With r2SCAN+rVV10, we obtain for Cr4Sb2P3 (space group Pmn21) a formation enthalpy of -0.4 eV per atom. With r2SCAN+rVV10, we obtain for Cu5SeS4 (space group I4/mmm) a formation enthalpy of -0.2 eV per atom. With r2SCAN+U, we obtain for La2CuFeO6 (space group P21/c) a formation enthalpy of -2.6 eV per atom. Calculations on La3Si3Sb (space group P-1) with r2SCAN yield a formation enthalpy of -0.9 eV per atom. With r2SCAN, we obtain for UCo (space group Fd-3m) a formation enthalpy of -0.2 eV per atom. With r2SCAN+rVV10, we obtain for NbSeO4 (space group P1) a formation enthalpy of -1.9 eV per atom. With r2SCAN, we obtain for La2ScN3 (space group P1) a formation enthalpy of -1.7 eV per atom. Calculations on Bi2Ni2S5 (space group P3) with r2SCAN+rVV10 yield a formation enthalpy of -0.4 eV per atom. Calculations on Zr4C3 (space group C2/m) with r2SCAN yield a formation enthalpy of -0.9 eV per atom. Calculations on LaTiSbS6 (space group P21/m) with r2SCAN+rVV10 yield a formation enthalpy of -1.2 eV per atom. Calculations on MnF3 (space group C2/c) with HSE06 yield a formation enthalpy of -2.7 eV per atom. Experimentally, it has a formation enthalpy of -2.83 eV/atom (298.15 K). Calculations on Y2CrO6 (space group Pc) with r2SCAN yield a formation enthalpy of -3.0 eV per atom.